Simulation summary

GGA-PBEsol run on chalcopyrite copper gallium selenide, (110) surface, 5.9 Å thin film finished: ionization potential (IP) = 5.32 eV